Computed values

We ran DFT (PBEsol) on intermetallic RhCo6Ni in P4/mmm, tetragonal and found that its density of states within about 0.4 eV of the Fermi level is 1.243 states/eV per atom, its spin polarisation near the Fermi level is -45.53 % and its largest spin moment on one atom is 1.655 μB.
We ran WC on LTO La2CuO4 and found that its density of states within about 0.4 eV of the Fermi level is 0.159 states/eV per atom.
When intermetallic Au6Ag5In in Immm, orthorhombic is calculated with DFT (r2SCAN), the density of states within about 0.4 eV of the Fermi level is 0.269 states/eV per atom.
We ran hybrid DFT (HSE06) on a neutral vacancy on the germanium sublattice (V_Ge) (5-fold site) in barium magnesium germanide BaMg4Ge3 in P4/mmm, tetragonal (32-atom cell) and found that its density of states within about 0.4 eV of the Fermi level is 0.114 states/eV per atom.
When Sr substituting for Ba in BaPdGa in P63/mmc (25% Sr) is calculated with DFT (LDA), the density of states within about 0.4 eV of the Fermi level is 0.706 states/eV per atom.
We ran DFT (PBEsol) on strontium-site calcium (Ca_Sr) in intermetallic SrPdSn3 in I4mm, tetragonal (1 in 5) and found that its density of states within about 0.4 eV of the Fermi level is 0.319 states/eV per atom.
We ran MVS on Ti5Se4 in I4/m and found that its density of states within about 0.4 eV of the Fermi level is 0.755 states/eV per atom.
We ran hybrid DFT (HSE06) on a neutral In vacancy (next to 4 Sb) in In3NSb2 in I-4m2 (30-atom cell) and found that its density of states within about 0.4 eV of the Fermi level is 0.176 states/eV per atom.
We ran DFT (r2SCAN) on intermetallic VCr5Mo in P21/m, monoclinic and found that its density of states within about 0.4 eV of the Fermi level is 0.600 states/eV per atom and its energy of mixing from VMo6 and VCr6 in the R-3m structure is 42.29 meV/atom.
When indium-site aluminum (Al_In) in Bi2Te3-type In2Te3 in R-3m, rhombohedral (1 in 14) is calculated with r2SCAN+D3(BJ), the density of states within about 0.4 eV of the Fermi level is 0.296 states/eV per atom.
We ran DFT (r2SCAN) on gallium-site cadmium (Cd_Ga) in intermetallic Fe6IrGa in R-3m, rhombohedral (1 in 4) and found that its density of states within about 0.4 eV of the Fermi level is 0.484 states/eV per atom, its spin polarisation near the Fermi level is -24.43 %, its net spin moment of the cell is 67.83 μB and its largest spin moment on one atom is 2.921 μB.
We ran hybrid DFT (HSE06) on a neutral vacancy on the tin sublattice (V_Sn) (site 3 of 3) in intermetallic Sr2Ag3AlSn4 in P-4m2, tetragonal (30-atom cell) and found that its density of states within about 0.4 eV of the Fermi level is 0.224 states/eV per atom.
We ran DFT (r2SCAN) on gold-site cobalt (Co_Au) (next to 4 Ag, 2 Au and 6 Zn) in intermetallic Au5Ag2Zn5 in C2/m, monoclinic (1 in 15) (remark: doubtful) and found that its density of states within about 0.4 eV of the Fermi level is 0.278 states/eV per atom.
We ran HISS on silver-site cadmium (Cd_Ag) in intermetallic Sr5PtAg2 in C2/c, monoclinic (25% Cd) and found that its density of states within about 0.4 eV of the Fermi level is 0.545 states/eV per atom.
When HfZrTiTe6 in P3m1 is calculated with r2SCAN+D3(BJ), the density of states within about 0.4 eV of the Fermi level is 0.337 states/eV per atom.
When a neutral vacancy on the platinum sublattice (V_Pt) (next to 10 Pt and 2 Sb) in platinum antimonide Pt8Sb in I4/mmm, tetragonal (27-atom cell) is calculated with DFT (r2SCAN), the density of states within about 0.4 eV of the Fermi level is 0.852 states/eV per atom.
We ran DFT (r2SCAN) on the lanthanum iridium tin antimonide LaIr2SnSb in Cmme, orthorhombic and found that its density of states within about 0.4 eV of the Fermi level is 0.577 states/eV per atom.
We ran DFT (LDA) on a neutral vacancy on the platinum sublattice (V_Pt) (site 4 of 4) in intermetallic YPt9Ga2 in P4/mmm, tetragonal (24-atom cell) and found that its density of states within about 0.4 eV of the Fermi level is 0.587 states/eV per atom.
We ran hybrid DFT (HSE06) on the yttrium cobalt silicide YCoSi in P4/nmm, tetragonal and found that its density of states within about 0.4 eV of the Fermi level is 0.277 states/eV per atom.
When a neutral vacancy on the indium sublattice (V_In) (next to 2 As and 2 N) in In2Al2NAs3 in Amm2, orthorhombic (32-atom cell) is calculated with r2SCAN-L, the density of states within about 0.4 eV of the Fermi level is 0.346 states/eV per atom.
We ran r2SCAN+rVV10 on La3YPt8 in Cm and found that its density of states within about 0.4 eV of the Fermi level is 0.462 states/eV per atom.
We ran DFT (r2SCAN) on Ti3MnFe2 in P4/mmm and found that its density of states within about 0.4 eV of the Fermi level is 0.457 states/eV per atom, its spin polarisation near the Fermi level is -49.61 % and its largest spin moment on one atom is 1.477 μB.
When a neutral aluminum-on-selenium antisite (Al_Se) (site 1 of 4) in gallium aluminum selenide GaAl4Se7 in Pmn21, orthorhombic (24-atom cell) is calculated with DFT (PBEsol), the density of states within about 0.4 eV of the Fermi level is 0.182 states/eV per atom.
When Ta substituting for Zr (next to 12 Mn and 4 Zr) in Zr3Mn8Al in P3m1 (1 in 9) is calculated with DFT (r2SCAN) (remark: doubtful), the density of states within about 0.4 eV of the Fermi level is 0.910 states/eV per atom, the spin polarisation near the Fermi level is -0.89 %, the net spin moment of the cell is 2.671 μB and the largest spin moment on one atom is 2.392 μB.
We ran LAK on a neutral silicon-on-nickel antisite (Si_Ni) (site 1 of 2) in cobalt nickel silicide CoNi3Si8 in Fmmm, orthorhombic (24-atom cell) and found that its density of states within about 0.4 eV of the Fermi level is 0.268 states/eV per atom.
When intermetallic Hf2Pt8AlNi5 in P1, triclinic (far pair) is calculated with r2SCAN+rVV10, the density of states within about 0.4 eV of the Fermi level is 0.645 states/eV per atom, the spin polarisation near the Fermi level is -39.25 % and the largest spin moment on one atom is 1.022 μB.
We ran DFT (r2SCAN) on a neutral vacancy on the aluminum sublattice (V_Al) (next to 4 Co, 3 Cu and 1 Ru) in intermetallic RuCo2CuAl4 in R-3m, rhombohedral (32-atom cell) and found that its density of states within about 0.4 eV of the Fermi level is 0.500 states/eV per atom.
When the hafnium niobium germanide Hf2NbGe in P4/mmm, tetragonal is calculated with r2SCAN-L, the density of states within about 0.4 eV of the Fermi level is 0.741 states/eV per atom.
We ran OFR2 on a neutral vacancy on the silicon sublattice (V_Si) (next to 8 Mo and 2 P) in Mo10Si5P in C2, monoclinic (32-atom cell) and found that its density of states within about 0.4 eV of the Fermi level is 0.685 states/eV per atom.
When yttrium-site titanium (Ti_Y) in yttrium tungsten oxide YWO4 in C2/c, monoclinic (1 in 4) is calculated with DFT (PBEsol), the density of states within about 0.4 eV of the Fermi level is 0.411 states/eV per atom, the spin polarisation near the Fermi level is 23.14 %, the net spin moment of the cell is 2.738 μB and the largest spin moment on one atom is 0.736 μB.
When titanium-site platinum (Pt_Ti) in titanium palladium germanide TiPdGe in P31m, trigonal (1 in 9) is calculated with r2SCAN+rVV10, the density of states within about 0.4 eV of the Fermi level is 0.642 states/eV per atom.
We ran TASK on the yttrium copper silicide Y2Cu3Si in Fmmm, orthorhombic and found that its density of states within about 0.4 eV of the Fermi level is 0.509 states/eV per atom.